DFT results

[derived from G₀W₀@HSE06] In3As5F12 [Cc, #9], start: HSE06: ΔEg (G₀W₀ − HSE06) = 1.69 eV